NiScO2 (R-3m)
functional: r2SCAN+U
enthalpy of formation: -2.48 eV atom⁻¹

Fe3O5 (Cmcm)
functional: r2SCAN+U
net magnetization: 0.00 μB/atom

GeP2 (C2/m)
functional: r²SCAN
V/N: 22.7 Å3/atom

CuFeSiO4 (Imma)
functional: r2SCAN+U
computed smallest direct gap: 0.39 eV